Ir(CF₃C(O)CC(CF₃)O)/Ir(111); rev-vdW-DF2; length of the longest C-F bond within the adsorbed species 1.36 Å
AlH₂(hfac) on Cu(111), hfac: hexafluoroacetylacetonate; rev-vdW-DF2 (remark: a bond is so stretched that an adsorbate may be little more than its pieces); length of the longest C-F bond within the adsorbed species 1.36 Å
Al(hfac)(CH3) adsorbed on Al-terminated θ-CuAl2(001), hfac: hexafluoroacetylacetonate; rev-vdW-DF2; length of the longest C-F bond within the adsorbed species 1.37 Å